formula; symmetry; system; theory; maximum spin magnetic moment on a single atom [μB]; E_strained − E_unstrained [meV/atom]; shear stress τ [GPa]
monoclinic MgCd2MnS4; Pm; +1.8% [100]/[001] shear strain; PBEsol; 4.236; 0.345; 0.264